Simulation summary

When Cu2BeGeS4 (I-4) (temperature: 300) is calculated with Boltzmann equation in r2SCAN, the r2SCAN BTE lattice thermal conductivity at 300 K, averaged over x, y and z is 8.25 W/m·K, the smallest eigenvalue of the κL tensor at 300 K (r2SCAN-BTE) is 8.24 W/m·K, the anisotropy factor κ_lat(max)/κ_lat(min) at T = 300 K from the BTE with the r2SCAN meta-GGA is 1.01, the mean phonon Γ/ω at 300 K (r2SCAN BTE) is 1.75 % and the off-diagonal share of the lattice thermal conductivity at 300 K from r2SCAN Boltzmann transport is 1.34 %. When Hf4MoN4 (I4/m) is calculated with r2SCAN, from the optical spectrum, the intraband plasma energy ħω_p is 2.97 eV. When Zr3SiN (Cmcm, #63) is calculated with phonons alone in r2SCAN, at 300 K, the electron MFP at 300 K (r²SCAN, incl. SOC correction if any) is 6.1 nm and the resistivity due to electron-phonon scattering at 300 K is 32.08 μΩ-cm. When Sc2SrO4 (Cmcm, #63) is calculated with DFT (r2SCAN), the modulus of rigidity (G) is 86 GPa and the elastic modulus (E) is 217 GPa. When Sn5Te6 (R-3m) is calculated with r2SCAN+rVV10, the heat of formation is -0.3 eV atom⁻¹. When ZnCa2O3 (Cmcm, #63) is calculated with DFT (r2SCAN), the heat of formation is -2.6 eV atom⁻¹. We ran DFT (r2SCAN) on the (210) surface of Mg3CdS4 (P-43m) and found that its E_surf is 0.8 J/m^2. When GdMgSn (I4/mmm) is calculated with DFT (r2SCAN), the bulk modulus is 60 GPa. When half-Heusler PdMgSb is calculated with DFT (PBEsol), the crystal density is 6.81 g cm⁻³, the E_compound − E_competing phases is -47 meV atom⁻¹ and the density of states at the Fermi energy is 0.41 per eV per atom. When GaZnON (Pmc21, #26) is calculated with DFT (r2SCAN), the κL along a at 300 K (BTE, r2SCAN) is 43.23 W/m·K, the lattice thermal cond. κ_latt ∥ b (T = 300 K, r2SCAN, Boltzmann eq.) is 32.28 W/m·K, the κL,c(300 K) from DFT (r2SCAN) + phonon BTE is 39.21 W/m·K, the MFP below which phonons contribute 50% of κ_lat at 300 K (r²SCAN, BTE) is 218.8 nm, the isotopically pure average lattice thermal conductivity at 300 K (r2SCAN, BTE) is 39.95 W/m·K and the four-phonon scattering fraction for heat-carrying modes at 300 K from the Boltzmann transport equation with r2SCAN is 7.0 %. We ran phonons alone in r2SCAN, at 300 K on Mo3Si4 (I4/mmm, #139) and found that its electron MFP at 300 K (r²SCAN, incl. SOC correction if any) is 10.4 nm and its resistivity due to electron-phonon scattering at 300 K is 37.53 μΩ-cm. When TaAlO4 (Pbcn, #60) is calculated with MPB, on r2SCAN with the gap of HSE06, the shortest anomalous-dispersion wavelength λ_min of a waveguide is 616 nm.